DFT results

* gaseous CoCp(PMe3)⁺, quartet, cation of: (cyclopentadienyl)(trimethylphosphine)cobalt: r2SCAN-D4//ωB97X-D3(BJ) (remark: the doublet is spin-contaminated, so the true gap may differ much) ΔE_el(quartet → doublet) 0.22 eV